Simulation summary

PET-OMAD-S+D3(BJ) (machine-learned potential) predicts that ZnSnBr6 (R3) has a formation energy of -0.99 eV per atom. HSEsol gives Al2PbO4 (No. 40) a calculated largest Eg near the Fermi energy of 5.107 eV and a calculated highest occupied to lowest unoccupied eigenvalue gap of 5.107 eV. DFT (PBEsol) predicts that PtTiSiGe (No. 31) (remark: doubtful: it includes the strain energy of another functional's geometry) has a formation energy of -0.59 eV per atom. DFT (PBEsol) predicts that the FeLiRb2F6(11-20) surface (No. 164) (film thickness 12.1 Å) has an ionization energy of 5.74 eV. PET-OMAD-S (machine-learned potential) predicts that Al2CS (No. 160) has a polycrystalline shear modulus in the Voigt-Reuss-Hill approximation of 61.57 GPa, an E_Hill of 152.8 GPa, an elastic constant C11 of 219.0 GPa, an elastic constant C12 of 64.66 GPa, an elastic constant C13 of 37.53 GPa and an elastic constant C33 of 177.1 GPa. DFT (PBEsol) predicts that the Sn2Li5(0001) surface (No. 166) (film thickness 13.2 Å) has a calculated bandgap of 0.00 eV. DFT (PBEsol) predicts that substitutional O on the P site (O_P) (site 3 of 3) in ordered Ta0.25Nb0.75P (No. 5) (1-in-16 replacement) has a substitution energy E_sub of -0.15 eV. DFT (PBEsol) predicts that a substitutional N dopant (N_C) in C (No. 227) (1-in-54 replacement) has an a-axis lattice constant of 3.557 Å, a doped-site bond distance d_avg, averaged over the 4 nearest neighbours of 1.581 Å and a ΔV/V (per-atom volumes) of 0.288 %. DFT (PBEsol) gives a neutral Ge interstitial (Ge_i) in β-Ge3N4 (28-atom supercell) (remark: doubtful: the moment doesn't fit the electron count, so bands are partly filled on this k-mesh) a total magnetic moment per cell of 0.696 Bohr magnetons and a largest atomic spin magnetic moment of 0.128 Bohr magnetons. LDA (VWN) predicts that ordered InSe0.75S0.25 (No. 6) has a calculated bandgap of 0.23 eV. optB88-vdW gives the (100) surface of TiMoN (Imma) (4.1 Å film) a density of states within about 0.2 eV of the Fermi energy of 0.958 states/eV per atom. PBE0@PBE predicts that a two-dimensional crystal of ordered Bi2Te1.5S1.5 has an E_vac − E_CBM of 4.65 eV. PBEsol+D3 gives a sheet of rhombohedral Bi2Se3 (R-3m) (1 layer) an E_vac − E_CBM of 5.04 eV. vdW-DF-C09 gives SrLiN (No. 131) a mean atomic volume of 17.9 Å³ per atom. HSE06 hybrid DFT gives a two-dimensional crystal of GeBiSbTe4 (No. 160) (layer count 2) a calculated lowest direct band-gap energy E_dir of 0.914 eV. Measurements on bulk GeBiSbTe4 (trigonal, R-3m) find a band gap of 0.2 eV. r2SCAN meta-GGA predicts that the (100) surface of Sc2In2AlN5 (C2/m) (13.7 Å film) has a surface energy γ of 2.77 J/m².